Compound & Symmetry & Theory & Result \\
\hline
orthorhombic Li₂S & Pnma & HSE06 & theoretical band gap 4.94 eV \\
orthorhombic Ca₂NiSi₃ & Fmmm & r²SCAN & electrons per atom (filled shells, Ni 3d) 9.0; band centre from the Fermi level (filled shells, Ni 3d) -1.76 eV; electrons per atom (filled shells, Si 3p) 3.4; band centre from the Fermi level (filled shells, Si 3p) -2.83 eV \\
tetragonal Nb₅W₄Al & P4/mmm & r²SCAN & shear modulus 79.1 GPa; Young's modulus 212 GPa; Poisson ratio 0.34; density 12.1 g/cm³; hydrostatic bulk modulus 218 GPa; universal anisotropy index 0.14 \\
C18H12N2O & Pc & r2SCAN+rVV10 & electrons per atom (filled shells, C 2p) 2.7; band centre from the valence band top (filled shells, C 2p) -4.90 eV; electrons per atom (filled shells, H 1s) 0.7; band centre from the valence band top (filled shells, H 1s) -5.81 eV; electrons per atom (filled shells, O 2p) 4.6; band centre from the valence band top (filled shells, O 2p) -3.18 eV \\